Simulation summary

Tl2AcPuS4 [P2/m, monoclinic]; r2SCAN+rVV10 shifted to the HSE06 gap; index of refraction at 589 nm for light polarized perpendicular to the ab-plane: 2.46; index of refraction for a-polarized light (589 nm): 2.53; n_b(589 nm): 2.56